Computed values

h-boron nitride, O substituting for N adjacent to N on the B site (O_N–N_B), lattice parameters fixed at measured values, defect charge 0, total spin 1/2, approximate point group Cs
functional: r²SCAN on HSE06 geometries
net spin on all the B atoms: 0.16 electrons
net spin on all the N atoms: 0.82 electrons
net spin on all the O atoms: 0.03 electrons